| formula | space group | system | method | remark | result | observed |
|---|---|---|---|---|---|---|
| HfVSiGe | Pmm2 | on the lattice of TiVSiGe | revPBE | - | mean density of states in a window of roughly ±0.2 eV centred on EF 0.582 states/eV per atom | - |
| InBNP | P3m1 | - | rev-vdW-DF2 | - | mean density of states in a window of roughly ±0.2 eV centred on EF 0.375 states/eV per atom | - |
| Ti5Nb | Pmmm | +2.4% biaxial strain in the (010) plane | r²SCAN | - | mean density of states in a window of roughly ±0.2 eV centred on EF 1.648 states/eV per atom | - |
| TaMoSSe3 | P3m1 | +1% biaxial strain in the (0001) plane, other dimensions held | r2SCAN+rVV10 | - | mean density of states in a window of roughly ±0.2 eV centred on EF 0.421 states/eV per atom | - |
| VOTe | Cmmm | - | GGA-PBEsol | - | mean density of states in a window of roughly ±0.2 eV centred on EF 0.695 states/eV per atom; electron spin polarization in an energy window around EF 72.45 %; maximum local spin moment 1.723 Bohr magnetons | - |
| ordered Ta0.5Nb0.5B | Amm2 | - | GGA-PBEsol | - | mean density of states in a window of roughly ±0.2 eV centred on EF 0.225 states/eV per atom | - |
| WMoGeSi3 | Amm2 | - | LDA | - | mean density of states in a window of roughly ±0.2 eV centred on EF 0.111 states/eV per atom | - |
| PtNiGe2 | P21/m | - | GGA-PBE | - | mean density of states in a window of roughly ±0.2 eV centred on EF 0.380 states/eV per atom | - |
| AuIn2Sb2 | C2/c | - | r²SCAN | - | mean density of states in a window of roughly ±0.2 eV centred on EF 0.341 states/eV per atom | - |
| Ni6MgAlC2 | P4/mmm | - | AM05 | - | mean density of states in a window of roughly ±0.2 eV centred on EF 0.532 states/eV per atom | - |
| Hf2SSe2Te | P3m1 | +1.2% biaxial strain in the (0001) plane | LDA | - | mean density of states in a window of roughly ±0.2 eV centred on EF 0.174 states/eV per atom | - |
| B2 CoFe | - | - | r²SCAN | - | mean density of states in a window of roughly ±0.2 eV centred on EF 0.347 states/eV per atom; mean magnitude of the group velocity on the Fermi surface 6.685 10⁵ m/s; electron spin polarization in an energy window around EF -25.59 %; maximum local spin moment 3.036 Bohr magnetons | ordered moment = 3.05 μB (ordered CsCl type, for Fe, approximate) |
| Fe2PtNi | P4/mmm | - | LDA | - | mean density of states in a window of roughly ±0.2 eV centred on EF 0.709 states/eV per atom; mean magnitude of the group velocity on the Fermi surface 3.962 10⁵ m/s; electron spin polarization in an energy window around EF -24.11 %; maximum local spin moment 2.676 Bohr magnetons | - |
| HfAu2 | I4/mmm | - | r²SCAN | - | mean density of states in a window of roughly ±0.2 eV centred on EF 0.457 states/eV per atom; mean magnitude of the group velocity on the Fermi surface 3.130 10⁵ m/s | - |
| SrBaMn2O5 | Pmmm | - | GGA-PBEsol | - | mean density of states in a window of roughly ±0.2 eV centred on EF 0.143 states/eV per atom; electron spin polarization in an energy window around EF 35.51 %; maximum local spin moment 3.233 Bohr magnetons | - |
| IrRh2Sn | I4/mmm | +1.2% uniaxial strain along [001] | LDA | - | mean density of states in a window of roughly ±0.2 eV centred on EF 1.206 states/eV per atom; mean magnitude of the group velocity on the Fermi surface 2.172 10⁵ m/s | - |
| Mn3AuZn2 | Cmmm | +1.6% uniaxial strain along [001] | WC | - | mean density of states in a window of roughly ±0.2 eV centred on EF 0.867 states/eV per atom; electron spin polarization in an energy window around EF -53.98 %; maximum local spin moment 3.233 Bohr magnetons | - |
| PdNiGe2 | P21/m | -1.5% uniaxial strain along [010] | LAK | - | mean density of states in a window of roughly ±0.2 eV centred on EF 0.326 states/eV per atom | - |
| PtSSe | C2/m | -2.4% biaxial strain in the (001) plane | LDA | doubtful | mean density of states in a window of roughly ±0.2 eV centred on EF 0.193 states/eV per atom | - |
| Y2NP | R-3m | -1.6% uniaxial strain along [1-100] | LDA | - | mean density of states in a window of roughly ±0.2 eV centred on EF 0.148 states/eV per atom | - |
| Cu | Fm-3m | - | GGA-PBE | - | mean density of states in a window of roughly ±0.2 eV centred on EF 0.306 states/eV per atom; mean magnitude of the group velocity on the Fermi surface 10.79 10⁵ m/s | - |
| alpha-MoSi2 | I4/mmm | at 6 GPa | LAK | - | mean density of states in a window of roughly ±0.2 eV centred on EF 0.063 states/eV per atom | - |
| Zr4CdGeC2 | P-6m2 | on the lattice of Zr4ZnGeC2 | GGA-PBE | - | mean density of states in a window of roughly ±0.2 eV centred on EF 0.504 states/eV per atom | - |
| MoPtSe2Te2 | P3m1 | - | GGA-PBE | doubtful | mean density of states in a window of roughly ±0.2 eV centred on EF 0.274 states/eV per atom | - |
| Mn6IrNiN2 | P4/mmm | at 10 GPa | LDA | - | mean density of states in a window of roughly ±0.2 eV centred on EF 1.101 states/eV per atom | - |
| orthorhombic NiGe | Pnma | -1.5% uniaxial strain along [100] | GGA-PBE | - | mean density of states in a window of roughly ±0.2 eV centred on EF 0.329 states/eV per atom; ΔE vs. the undeformed cell 1.587 meV/atom; axial stress under uniaxial loading (tensile positive) -2.094 GPa | - |
| WReS4 | P-6m2 | at 4.5 GPa | rev-vdW-DF2 | - | mean density of states in a window of roughly ±0.2 eV centred on EF 0.528 states/eV per atom; maximum local spin moment 0.000 Bohr magnetons | - |
| CuInSn2 | P-3m1 | - | GGA-PBEsol | - | mean density of states in a window of roughly ±0.2 eV centred on EF 0.363 states/eV per atom; mean magnitude of the group velocity on the Fermi surface 9.274 10⁵ m/s | - |
| Co6PdNi | Pm | -4.5% biaxial strain in the (001) plane, other dimensions held | GGA-PBEsol | - | mean density of states in a window of roughly ±0.2 eV centred on EF 1.037 states/eV per atom; electron spin polarization in an energy window around EF -67.19 %; maximum local spin moment 1.597 Bohr magnetons; mean in-plane stress σ∥ (positive = tensile) -34.14 GPa | - |
| InGaAsBi | Pmm2 | +2.4% biaxial strain in the (100) plane | GGA-PBE | - | mean density of states in a window of roughly ±0.2 eV centred on EF 0.188 states/eV per atom; ΔE vs. the undeformed cell 7.106 meV/atom; mean in-plane stress σ∥ (positive = tensile) 1.379 GPa | - |
| MoPtS3Se | Pm | - | rVV10 | - | mean density of states in a window of roughly ±0.2 eV centred on EF 0.288 states/eV per atom; maximum local spin moment 0.101 Bohr magnetons | - |
| Au5FBr4 | I4/mmm | - | AM05 | - | mean density of states in a window of roughly ±0.2 eV centred on EF 0.347 states/eV per atom | - |